Task: estimate the CCSD(T)//ωB97X-D3(BJ) result for the gas-phase dissociation AuMe3(PMe3) → AuMe3 + PMe3 (remark: not checked against measurements).
Answer: bond dissociation energy at 0 K 1.85 eV